{"compound": "IGZO (InGaZnO4)", "space_group": "P2/m", "system": "Zn-on-Ga antisite defect (ZnGa), Ga and Zn ordered in rows, charge +1, spin 1, about Cs symmetry, nucleus: In with 6 O at 2.15 to 2.23 Å, 4.66 Å from the atom with the most spin", "method": "DFT-HSE06", "remark": "the isotropic part lacks core polarization", "A_iso(¹¹⁵In) [MHz]": -21.0, "axial component of the ¹¹⁵In hyperfine tensor, (A∥ − a_iso)/2 [MHz]": 0.29}
{"compound": "bixbyite indium sesquioxide", "system": "Ge–N complex (GeIn–NO), charge +3, spin 1/2, on the In site with 6 O at a mean 2.19 Å, about C1 symmetry, nucleus: In with 6 O at 2.11 to 2.33 Å, 3.19 Å from the atom with the most spin", "method": "DD-PBE0 on HSE06 geometries", "remark": "the isotropic part lacks core polarization", "A_iso(¹¹⁵In) [MHz]": 35.4, "axial component of the ¹¹⁵In hyperfine tensor, (A∥ − a_iso)/2 [MHz]": 5.82}
{"compound": "zinc-blende InP", "space_group": "F-43m", "system": "vacancy of In, charge -2, spin 1/2, about C3v symmetry, nucleus: In with 4 P at 2.53 to 2.60 Å, 6.37 Å from the atom with the most spin, mean of 3 alike", "method": "DFT-HSE06", "remark": "the isotropic part lacks core polarization", "A_iso(¹¹⁵In) [MHz]": 28.4, "axial component of the ¹¹⁵In hyperfine tensor, (A∥ − a_iso)/2 [MHz]": 2.96}
{"compound": "c-silicon", "system": "substitutional In dopant (InSi), charge 0, spin 1/2, about Cs symmetry, nucleus: In with 4 Si at 2.52 to 2.60 Å, part of the defect, 2.6 Å from the atom with the most spin", "method": "r²SCAN on HSE06 geometries", "remark": "the cell is far too small for this state; the isotropic part lacks core polarization; in a test radical the isotropic part was over 25% off the all-electron value", "A_iso(¹¹⁵In) [MHz]": -65.6, "axial component of the ¹¹⁵In hyperfine tensor, (A∥ − a_iso)/2 [MHz]": 37.1}